Computed values

We ran one-shot HSE06 on r2SCAN+rVV10 orbitals and geometries on a freestanding (-111)-oriented monoclinic ZrO2 (P21/c) thin film with a thickness of 6 cation layers (2×1 cell, bare, 1 Si_Zr per 89 Å² cell, dopants in the middle layers) (remark: not checked against measurements) and found that its solution energy (taking up α-cristobalite and giving off monoclinic ZrO2) is 2.278 eV per Si.